Computed values

Task: estimate the r2SCAN result for dinickel boride (P6222).
Answer: net moment 0.0 μB/atom

Task: estimate the r²SCAN+rVV10 result for the ordered Sn0.5Ge0.5Se0.5S0.5 (100) surface (P21/m).
Answer: ionization energy 5.0 eV

Q: What does r²SCAN+rVV10 give for Sr2SnC3 (Pmmm)?
A: The net moment is 0.0 μB/atom.

Task: estimate the r²SCAN+DMFT at 600 K with a fixed double counting result for CrB-type manganese monoboride (double counting: fixed, bands: r2scan, kelvin: 600).
Answer: magnetic ions' share of the states at the poorer edge of the gap by DMFT, taken as 0 if there is no gap or a wide band sets it 0.00 %

Task: estimate the AFQMC on cohesion (against r²SCAN) result for CaTi(BO3)2 (R-3).
Answer: correction by AFQMC to the cohesive energy -0.11 eV per atom

Q: What does r2SCAN give for YMnC (P42/nnm)?
A: The shear modulus is 64 GPa and the Young's modulus is 160 GPa.

Q: What does r²SCAN+rVV10 give for Pd3SnO5 (Cmmm) (no spin)?
A: The energy of formation is -1.0 eV/atom.

Task: estimate the r²SCAN+rVV10 result for ScCoNi3As4 (Pm).
Answer: volume 15 Å³/atom

Q: What does r²SCAN+rVV10 give for Bi2SnO4 (P21)?
A: The density is 8.18 g/cm³, the energy above competing phases is 169 meV/atom and the cohesive energy is 4.18 eV/atom.

Task: estimate the r2SCAN result for the WFeB (103) surface (Pnma).
Answer: work function 4.5 eV

Q: What does r²SCAN+U give for Na15Co7O(CO3)14 (P-1) (remark: the magnetic order is undecided)?
A: The largest atomic moment is 2.64 μB, the magnetisation is 0.01 T and the lead of parallel spins over the best other order is -4 meV per magnetic atom.

Task: estimate the r2SCAN result for the NaBiO2 (010) surface (C2/c).
Answer: ionization energy 4.4 eV